Within DD-PBE0, ZnMg3Se3Te in Cm, no. 8 is found to have a calculated electronic band gap of 2.78 eV.
RuPt in P4/mmm (+5.4% shear strain between [100] and [001]) was studied in HSE06, where its calculated electronic band gap equals 0.00 eV.
Within M06, Ca2CuO2Br in R-3m (on the lattice of Ca2CuO2Cl) is found to have a calculated electronic band gap of 5.21 eV.
Within HSEsol, TaLa3O7 in C2221, no. 20 is found to have a calculated electronic band gap of 5.23 eV. Measurements on TaLa3O7 (orthorhombic weberite, Cmcm) find a band gap of 4.6 eV.
Within LDA, Sb2S3 in P21/c, no. 14 ((010)-plane biaxial strain: -1.6%) is found to have a calculated electronic band gap of 1.31 eV. In the lab, unstrained Sb2S3 (Pnma) shows a band gap of 1.7 eV (0 K).
Cu2Cs2Cl2IBr in Amm2, no. 38 (+4.5% strain along the [001] axis, no transverse cell relaxation) was studied in DD-RSH-CAM, where its calculated electronic band gap equals 5.20 eV.
BaSeBr in Immm, no. 71 was studied in HSE03, where its calculated electronic band gap equals 2.40 eV.
Within PBEsol, SrZn2AlGe in Fmm2 (remark: doubtful: it relaxed to a cell whose proportions differ from the given one's by over 8%) is found to have a calculated electronic band gap of 0.00 eV.